Simulation summary

* ZnTe (space group F-43m) doped with Al to 1.1×10²¹ cm⁻³ (6.25% substitution of Zn), periodic array of neutral dopants, at the undoped r2SCAN+rVV10 lattice, no spin-orbit coupling: r²SCAN (remark: not checked against measurements) L-valley energy relative to the conduction band minimum in the undoped host 0.355 eV, change in L-valley energy upon doping, measured from the conduction band edge -0.016 eV